Crystal  Space group  System  Theory  Result
NbAuAl2  P4/mmm  -1% biaxial strain in the (100) plane  r2SCAN+SOC  V/N 15.9 Å³ per atom
AuAlSeS  P2  -  GGA-PBEsol  formation energy from the elements -0.59 eV atom⁻¹